Computed values

| Compound | Case | Method | Remark | Square-wire resistivity at 295 K (5 nm wide) [μΩ cm] | Square-wire resistivity at 295 K (10 nm wide) [μΩ cm] | Square-wire resistivity at 295 K (20 nm wide) [μΩ cm] |
|---|---|---|---|---|---|---|
| PbHf₂C MAX phase | single-crystalline, (101̄1) top surface, in-plane current with I ⟂ [1̄21̄0], specularity parameter p = 0 at all surfaces | r²SCAN + a Boltzmann size-effect model | not checked against measurements; its bulk resistivity comes from a calculation that missed its lab check | 131 | 90.3 | 69.9 |